| Formula | Symmetry | Method | Calculated band gap [eV] |
|---|---|---|---|
| AgAlHg2S4 | I-42m | DD-RSH-CAM with spin-orbit coupling | 1.96 |